DFT results

| formula | space group | theory | isotropic Migdal–Eliashberg critical temperature [K] |
|---|---|---|---|
| In₂Te | P3̄m1, No. 164 | isotropic Eliashberg theory in PBEsol | 1.1 |